Ir1 Ni3 Si4 (space group Cc, No. 9) / PBEsol / volume: 12 A^3/atom
B27 TiSi, uniaxial strain ∥ [100]: -3% / LDA / maximum first-shell bond length around titanium: 2.686 Å / average transverse strain: 0.835 %
TaVRe (space group Imma), +1% uniaxial strain along [001] / r2SCAN / electronic density of states near the Fermi level (within about 0.2 eV): 0.791 states/eV per atom
Al3GaN2As2 (space group Fmm2) / PET-OMat-S (machine-learned potential) / volume: 16 A^3/atom
Al3 Ga1 In2 N6 (space group Cm, No. 8), -2.25% equibiaxial strain in (001), other strain components zero / HSE06@PBE / calculated bandgap energy: 3.1 eV
Au1 Cu1 Sn2 (space group Imm2, No. 44), uniaxial strain ∥ [010]: -0.5% / MACE-MPA-0 (machine-learned potential) / E(ε) − E(0): 0.162 meV atom⁻¹ / uniaxial stress σ (positive in tension): -0.480 GPa
O6 Pb2 Sn1 Ti1 (space group Fm-3m, No. 225), uniaxial strain ∥ [110]: +2% / PBEsol / density: 8.733 g/cm3 / mean distance to the closest neighbouring atom: 2.113 Å / minimum first-shell distance around O: 1.942 Å / maximum first-shell bond length around oxygen: 2.061 Å / average transverse strain: -0.556 %
PbCdSSe (space group P4/mmm) / PBEsol / formation enthalpy: -0.4 eV atom⁻¹
ordered Ta0.5Nb0.5W2 (space group F-43m, No. 216) / WC (remark: doubtful: it includes the strain energy of another functional's geometry) / formation enthalpy: 0.1 eV atom⁻¹
ordered WS0.5Se1.5 (space group C2/m, No. 12), shear strain of +4.5% between the [010] and [100] directions / SCAN / harmonic average of the effective mass of holes over crystal directions: 0.837 m₀
Ba2 Hf1 O6 Zr1 (space group P4/mmm, No. 123) / PBEsol / density: 7.315 g/cm3 / mean distance to the closest neighbouring atom: 2.256 Å / lattice constant a: 4.173 Å / unit-cell parameter c: 8.347 Å / Ba-site bond length averaged over the 12 nearest neighbours: 2.951 Å
rhombohedral BaTiO3 (space group R3m), +1.6% biaxial strain in the (0001) plane, other dimensions held / PBE / E(ε) − E(0): 5.409 meV atom⁻¹ / mean in-plane stress σ_∥ (positive = tensile): 4.042 GPa